Simulation summary

We ran RPA@r2SCAN on monoclinic Cu2In2SO3 (No. 8) (remark: doubtful: the cells may differ in a second way, such as a distortion that only some of them made, so their differences needn't come from the stated change) and found that its ΔE_mix vs. R-3m CuInO2 and R-3m CuInS2 is 96.19 meV/atom.